transition-state theory on HSE06-D3(BJ)//r²SCAN+rVV10 (no better than guessing on published processes) run on native molybdenum oxide, modeled as amorphous MoO₃ with 4.1 OH groups per nm², compared with amorphous SiO₂ with 4.1 OH groups per nm², initial uptake of MoCl5 after the inhibitor trimethoxy(propyl)silane (100 Pa; a full layer wherever it stays), precursor gas at 10 Pa (remark: r2SCAN+rVV10 missed its lab check on sticking probabilities; first steps on ideal surfaces, not a film's selectivity; one patch of a glass that a learned potential made; the limits are for a further step that takes 1 s or no time; the slab has a lower form; this approach missed its lab check on selectivity; uptake on SiO2 may be too low; uptake on oxidised Mo is rough) finished: lower limit of log10 of the uptake rate on oxidised Mo over that on SiO2 (250 °C) = -4.1, lower limit of log10 of the uptake rate on oxidised Mo over that on SiO2 (400 °C) = -3.3, lower limit of log10 of the uptake rate on oxidised Mo over that on SiO2 (550 °C) = -2.7, upper limit of log10 of the uptake rate on oxidised Mo over that on SiO2 (250 °C) = -1.7, upper limit of log10 of the uptake rate on oxidised Mo over that on SiO2 (400 °C) = -1.5, upper limit of log10 of the uptake rate on oxidised Mo over that on SiO2 (550 °C) = -1.2